Simulation summary

compound & symmetry & system & method & result \\
\hline
tetragonal ordered Mg₀.₅Zn₀.₅Sr & No. 123 & - & vdW-DF2 & Debye characteristic temperature from elastic data 204.4 K \\
orthorhombic BaMgAg₂Zn & No. 44 & - & HISS & volume per atom 25.5 A^3/atom \\
tetragonal Ir₂RhPt & No. 119 & - & DFT-PBEsol & bulk modulus K 341 GPa \\
trigonal ordered Sr₀.₅Ca₀.₅AuAl & No. 164 & - & r2SCAN+D3(BJ)-ATM+SOC & density of electronic states g(E) within roughly 0.2 eV on either side of the Fermi level 0.569 states/eV per atom \\
orthorhombic Ga₂Al₂N₃P & No. 35 & - & DFT (r2SCAN) & average electron effective mass 0.25 m₀ \\
NbIn2 & P4/mmm & - & vdW-DF-C09 & volume per atom 21.4 A^3/atom \\
cubic ScHfAl₄ & No. 216 & - & DFT-PBEsol & volume per atom 17.3 A^3/atom \\
Na3HF2 & Immm & +1.6% uniaxial strain along [001] & WC & calculated min. direct gap 5.287 eV \\